DFT results

With r2SCAN meta-GGA, we obtain for monoclinic Cs₂AgAuO₂ in C2/m a formation enthalpy of -0.88 eV atom⁻¹.

With r2SCAN+D4, we obtain for tetragonal (Se₄S₄)(Cl₂)₄ in I4 a formation enthalpy of -0.06 eV atom⁻¹.

Calculations on Ni3AlB in Pm-3m with r2SCAN meta-GGA yield a formation enthalpy of -0.30 eV atom⁻¹.

Calculations on monoclinic Th₃PaAl₄ in Pm with r2SCAN meta-GGA yield a formation enthalpy of -0.25 eV atom⁻¹.

With DFT (PBE), we obtain for cubic V₄Mo₃Sn in Im-3m a formation enthalpy of -0.04 eV atom⁻¹.

Calculations on trigonal BiCuTeBr₂ in P3m1 with HSEsol yield a formation enthalpy of -0.48 eV atom⁻¹.

Calculations on monoclinic RbCuNi₂S₄ in C2/m with r2SCAN meta-GGA yield a formation enthalpy of -0.62 eV atom⁻¹.

With r2SCAN meta-GGA, we obtain for tetragonal Mn₂Co₃NiSi₂ in P4/nmm a formation enthalpy of -0.49 eV atom⁻¹.

With r2SCAN+U, we obtain for monoclinic FrFeF₃ in C2 a formation enthalpy of -2.71 eV atom⁻¹.

With r2SCAN meta-GGA, we obtain for hexagonal Y₃Ga₈ in P6/mmm (spin-restricted) a formation enthalpy of -0.49 eV atom⁻¹.

Calculations on tetragonal SrPr₂Sc₂O₇ in I4/mmm with r2SCAN meta-GGA yield a formation enthalpy of -3.60 eV atom⁻¹.

With DFT (PBE), we obtain for KB2F7 in P-421m a formation enthalpy of -2.92 eV atom⁻¹.

Calculations on cubic copper(II) sulfide (CuS) in F-43m with r2SCAN meta-GGA yield a formation enthalpy of -0.28 eV atom⁻¹. Experimentally, CuS (hexagonal, P63/mmc) has a formation enthalpy of -53 kJ/mol.

Calculations on trigonal MnOsF₇ in P3m1 with r2SCAN+U yield a formation enthalpy of -2.27 eV atom⁻¹.

With r2SCAN+rVV10, we obtain for Sb2S3 in P21/m a formation enthalpy of -0.27 eV atom⁻¹. Measurements on Sb2S3 (Pnma) find a formation enthalpy of -35.7 kcal/mol, or -0.31 eV/atom (291 K).

Calculations on tetragonal ordered Ba₀.₅Sr₀.₅S₂ in P4/nbm with r2SCAN meta-GGA yield a formation enthalpy of -1.63 eV atom⁻¹.

Calculations on cubic perovskite RbMgF3 in Pm-3m with r2SCAN meta-GGA yield a formation enthalpy of -3.56 eV atom⁻¹.

Calculations on hexagonal ScHfFe₄ in P6₃mc with r2SCAN meta-GGA yield a formation enthalpy of -0.20 eV atom⁻¹.

Calculations on Cs5Au7As4 in P-3m1 with r2SCAN meta-GGA yield a formation enthalpy of -0.53 eV atom⁻¹.

Calculations on orthorhombic KBaSb in Pnma with r2SCAN+rVV10 yield a formation enthalpy of -0.98 eV atom⁻¹.

With HSE06+D3, we obtain for tetragonal CsLa₂Br₄Cl in I4/mcm a formation enthalpy of -2.10 eV atom⁻¹.

With r2SCAN meta-GGA, we obtain for orthorhombic chromium(II) chloride (CrCl₂) in Pnnm a formation enthalpy of -1.40 eV atom⁻¹. Experimentally, CrCl2 (Pnnm) has a formation enthalpy of -395.4 kJ/mol (orthorhombic, 298 K).

With r2SCAN+rVV10, we obtain for hexagonal KAs₄O₆Br in P6/mmm a formation enthalpy of -1.44 eV atom⁻¹.

With r2SCAN meta-GGA, we obtain for hexagonal ScTaBe₂B₂ in P-6m2 a formation enthalpy of -0.55 eV atom⁻¹.

With r2SCAN meta-GGA, we obtain for monoclinic Lu₂TiO₅ in C2/m a formation enthalpy of -3.68 eV atom⁻¹.

Calculations on cubic NaGdIrH₆ in F-43m with r2SCAN meta-GGA yield a formation enthalpy of -0.54 eV atom⁻¹.

Calculations on hexagonal Rb₃VF₅ in P6₃/mcm with r2SCAN+U yield a formation enthalpy of -2.88 eV atom⁻¹.

Calculations on anatase-type tin dioxide with HSE06 hybrid DFT yield a formation enthalpy of -1.62 eV atom⁻¹. In experiments on SnO2 (tetragonal, P42/mnm), the formation enthalpy is -580.7 kJ/mol (298 K).

With r2SCAN meta-GGA, we obtain for monoclinic Na₄Be₂O(BO₃)₂ in C2 a formation enthalpy of -2.42 eV atom⁻¹.

With r2SCAN meta-GGA, we obtain for hexagonal UTa₂B₆ in P6/mmm a formation enthalpy of -0.76 eV atom⁻¹.

With r2SCAN meta-GGA, we obtain for MoP2O7 in P21 a formation enthalpy of -2.24 eV atom⁻¹.

With r2SCAN meta-GGA, we obtain for orthorhombic InIrS in Pmn2₁ a formation enthalpy of -0.36 eV atom⁻¹.